Calculated properties

r2SCAN with HSE06 band edges run on InAl3P4 (P-43m), Fe on In's site, an ordered alloy (remark: less sure for a partly filled d or f shell; the host's gap may be too narrow; this method missed its lab check) finished: transition level above valence band (0/-1) = 1.40 eV, transition level below conduction band (0/-1) = 1.00 eV
DFT-r2SCAN run on Ge, complex formed by a substitutional N atom and a substitutional Si atom, at the measured lattice, charge -1, Cs symmetry, atom: the defect's Si, with 1 N and 3 Ge as neighbours finished: on-site force constant (stiffest axis, with all other atoms held) = 19.0 eV/Å², on-site force constant (middle axis, with all other atoms held) = 11.7 eV/Å², on-site force constant (softest axis, with all other atoms held) = 10.7 eV/Å²
rev-vdW-DF2 run on saturated AlN(10-10) with one Al–NH2 bond per topmost Al and one N–H bond per topmost N, band of the wag of NH2 bonded to Hf (mixed with the rock of NH2 bonded to Hf; one mode per cell) at the reacting site before the step N-H* + N-Hf(NH2)3* → (N)2Hf(NH2)2* + NH3 (earlier: HfCl4 binds at N-H and loses Cl as HCl, then NH3 replaces the grafted group's Cl with NH2, releasing HCl (three times)), 0.9 nm² cell (remark: not checked against measurements; less sure, as it couples to atoms that were held) finished: infrared intensity (per cell, field normal to the surface) = 6.9 km/mol
RPBE//r2SCAN+rVV10 run on anatase TiO2(101), fluorinated, with 5.2 terminal F and 5.2 bridging F nm⁻², etch step *TiF2 + HF(g) → *TiF2-F + H (on 1 O) (HF splitting its H-F bond), 1.16 nm² cell (remark: not checked against measurements) finished: activation barrier (from the adsorbed state) = 1.38 eV, transition-state energy (relative to the separated reactants) = 1.38 eV, reverse barrier = 0.40 eV
RPBE//r2SCAN+rVV10 run on 2×1-reconstructed Ge(001), otherwise H-terminated, reaction SiHCl3(g) → SiHCl2* + Cl* (dissociative adsorption; SiHCl2 goes to the Ge atom and Cl to the Sn atom) at neighbouring atoms of two dimers in one row (bare Ge and bare Sn), 2.56 nm² cell (remark: not checked against measurements) finished: adsorption energy before reaction (negative if bound) = 0.38 eV, reaction energy (from the separated reactants to the product) = -0.60 eV
r2SCAN on HSE06 geometries run on wurtzite GaN (P63mc), Fe on Ga's site next to Si on Ga's site, charge +1, spin 5/2, about C1 symmetry, nucleus: Ga with 4 N at 1.94 to 1.96 Å, 3.18 Å from the atom with the most spin finished: quadrupole coupling eQVzz/h of ⁶⁹Ga = 5.62 MHz, net spin on the atom (in its Voronoi cell) = 0.010 electrons
r2SCAN+rVV10 run on H–Si(100)(2×1) with one Si–H bond per dimer atom, band of the bend of CH bonded to two C (the 3rd highest in wavenumber of 9 such; 2 modes per cell) at the reacting site after the step Si-H* + SiPh(OMe)3 → Si-SiPh(OMe)2* + MeOH, 1.2 nm² cell (remark: the product may have lower forms) finished: harmonic wavenumber (intensity-weighted mean) = 1194 cm-1, harmonic wavenumber with D in place of H = 874 cm-1
DFT-r2SCAN run on Ga-Zn-O in the amorphous phase (Ga:Zn at. ratio 1:1), Ga atom (bonded to 4 O; 3.86 Å from the defect) at interstitial H (charge -1; as a hydroxyl; nearest metals Zn at 2.4 Å, Zn at 2.5 Å, Ga at 2.6 Å, Ga at 2.8 Å and Zn at 3.0 Å) (remark: such values missed their lab check; a learned potential made the glass; metals trap two of the electrons; includes a lasting rearrangement of the glass) finished: quadrupole coupling C_Q of ⁷¹Ga = -19.5 MHz, field-gradient asymmetry η = 0.56
HSE06 on r2SCAN geometries run on Ga-Zn-O in the amorphous phase (Ga:Zn at. ratio 5:1), Ga atom (neighbours O at 1.90, 1.93, 2.00 and 2.08 Å; H at 1.63 Å; nearest metal Ga at 2.85 Å; 1.63 Å from the defect) at interstitial H (charge -1; as H on metal; nearest metals Ga at 1.6 Å, Ga at 1.6 Å, Ga at 2.9 Å, Ga at 3.0 Å and Ga at 3.3 Å) (remark: such values missed their lab check; a learned potential made the glass; usually not the lowest form at this charge) finished: quadrupole coupling C_Q of ⁷¹Ga = -22.1 MHz, field-gradient asymmetry η = 0.64
harmonic transition-state theory on r2SCAN+rVV10//rev-vdW-DF2 run on P(CH3)2* dissociating to PCH3* + CH3* on Al/Cu-terminated η2 CuAl(001) in the b < c < a axis convention (remark: the same calculation in rev-vdW-DF2 missed its lab check on barriers) finished: log10 of the forward rate constant in s⁻¹ (200 °C) = -6.3, log10 of the forward rate constant in s⁻¹ (300 °C) = -2.9, log10 of the forward rate constant in s⁻¹ (400 °C) = -0.4, log10 of the backward rate constant in s⁻¹ (300 °C, per site at unit coverages) = -5.5
PBEsol ΔSCF on r2SCAN geometries run on monoclinic O2Zr (P2_1/c), complex formed by Si at the Zr position and Si at the Zr position, charge 0, atom: Si with 4 O at 1.65 to 1.67 Å, part of the defect (remark: such values missed their lab check; the frozen core may make Si's shifts 10 to 20% too large) finished: core-level Si 2p binding-energy shift (relative to Si on Zr's site at charge 0) = -0.51 eV
rev-vdW-DF2 run on CH3CHI adsorbed on Ir(111) precovered with 7.8 CO per nm², 1.03 nm² cell (remark: the layer rearranges into a higher form than its reference, and a lower one may exist; an adsorbed state may be short-lived) finished: net Bader charge on the adsorbate = 0.25 e, work function change on adsorption = -0.60 eV, highest harmonic wavenumber of the adsorbate = 3012 cm-1
DFT-r2SCAN run on Al3Ti (I4/mmm), D022 structure, in tension along [001], other stresses relaxed finished: distance between the Ti-Al neighbours that the load stretches most (at 12.5% tensile strain) = 3.060 Å, distance between the Ti-Al neighbours that the load stretches most (at 15% tensile strain) = 3.101 Å, distance between the Ti-Al neighbours that the load stretches most (at 17.5% tensile strain) = 3.143 Å, distance between the Ti-Al neighbours that the load stretches most (at 20% tensile strain) = 3.185 Å
DFT-HSE06 run on InGaZnO4 (P2/m), Al on Zn's site next to a vacancy of Zn, with its cations ordered, net spin 1 μB at charge 0 and 0 μB at charge -1 (remark: one charge is never the lowest (negative U); such values missed their lab check) finished: relaxation energy (charge 0, from the geometry of charge -1) = 0.83 eV, Huang Rhys factor (charge 0, from the geometry of charge -1) = 29, effective phonon energy (charge 0, along the 0/-1 configuration coordinate) = 22 meV, relaxation energy (charge -1, from the geometry of charge 0) = 1.41 eV, Huang Rhys factor (charge -1, from the geometry of charge 0) = 40, effective phonon energy (charge -1, along the 0/-1 configuration coordinate) = 32 meV
optB88-vdW//rev-vdW-DF2 run on CH3O(ads) → HCHO(ads) + H(ads) on Al-terminated Ni2Al3(10-11) (remark: the same calculation in rev-vdW-DF2 missed its lab check; the saddle is mainly another motion than the bond's breaking) finished: activation barrier from the adsorbed reactant = 1.59 eV
rev-vdW-DF2//r2SCAN+rVV10 run on otherwise clean silicon (001)-(2×1) surface, reaction I* + H* → HI(g) (recombinative desorption) at facing atoms of two dimer rows (Ge-I and Ge-H), 2.36 nm² cell (remark: r2SCAN+rVV10 missed its lab check on barriers; a state with two lone dangling bonds may have a lower, spin-polarized form; no saddle was found) finished: activation barrier = 1.61 eV